Calculations on Ga4P3N (Cm, No. 8) with GGA-PBE yield a lattice constant a of 13.82 Å, a lattice constant b of 3.734 Å, a lattice constant c of 6.442 Å and a β of the conventional cell of 117.7 °.
Calculations on a neutral native S interstitial (S_i) in Zn6S4SeTe (P3m1, No. 156) (36-atom simulation cell, with respect to the elemental phases) with PET-OMat-S+D3(BJ) (machine-learned potential) yield a formation energy of 1.4 eV.
With GGA-PBEsol, we obtain for a neutral Zn vacancy (site 2 of 5) in Zn5S2Te3 (Cm) (30-atom cell) a computed gap between filled and empty levels of 0.000 eV.
Calculations on the (010) surface of Pt2In3Al (Cmmm) (12.5 Å film) with GGA-PBEsol yield a surface energy of 1.3 J/m².
Calculations on WNbTaSi6 (P2, No. 3) with GGA-PBE yield a density of states within about 0.4 eV of the Fermi level of 0.294 states/eV per atom.
With GGA-PBE, we obtain for a neutral Si monovacancy (V_Si) (next to 3 Ge and 1 Si) in GeSi3 (R3m, No. 160) (calculated in a cell of 28 atoms) a computed widest gap near the Fermi level of 0.383 eV and a computed gap between filled and empty levels of 0.000 eV.
Calculations on a neutral interstitial Cu atom (Cu_i) in ZnMg3O4 (Pmm2, No. 25) (+0.75% equibiaxial strain in (010) ∥ {0001}_hex, supercell size: 32 atoms, pure elemental reservoirs) with MS2 (remark: doubtful: it includes the strain energy of another functional's geometry) yield a formation energy of 4.5 eV.
Calculations on the (11-20) surface plane of BeMgO2 (P3m1, No. 156) (thickness t = 10.5 Å) with HSE06@PBE yield a computed band gap of 5.0 eV.
With revTPSS, we obtain for SnCa4Sr4Ge3 (Pm, No. 6) a mean electron effective mass of 0.21 electron masses.
With RPBE, we obtain for the (0001) surface plane of Ti3Zn2O8 (R-3m, No. 166) (thickness t = 14.1 Å) an electron affinity of 4.0 eV.
With HSE06 hybrid DFT, we obtain for a neutral N vacancy in spinel Sn3N4 (Fd-3m) (28-atom cell) a computed widest gap near the Fermi level of 0.888 eV and a computed gap between filled and empty levels of 0.000 eV. Measurements on undoped Sn3N4 (γ, spinel, Fd-3m) find a band gap of 1.55 eV.
With r²SCAN+SOC, we obtain for a neutral Al-on-Zr antisite (Al_Zr) (next to 12 Al, 1 Sr and 3 Zr) in Al8Zr2CaSr (Cm, No. 8) (36-atom simulation cell, with respect to the elemental phases) (remark: doubtful: it includes the strain energy of another functional's geometry) a formation energy of 2.3 eV.
With GGA-PBEsol, we obtain for a neutral Sr-on-Ba antisite (Sr_Ba) in SrBaGe2O6 (P4/mmm, No. 123) (calculated in a cell of 40 atoms) (remark: doubtful) a density of states within about 0.4 eV of the Fermi level of 0.030 states/eV per atom.
With DFT-LDA, we obtain for SnBiSbTe4 (R3m) a volume of 32 Å³ per atom.
Calculations on the (0001) surface plane of SnCu3 (P6_3/mmc, No. 194) (thickness t = 8.4 Å) with PET-MAD-S 1.6 (machine-learned potential) yield a surface energy of 1.1 J/m².
Calculations on the (11-20) surface plane of Zn2MgTe3 (P3m1, No. 156) (thickness t = 8.7 Å) with GGA-PBEsol yield a computed band gap of 2.0 eV.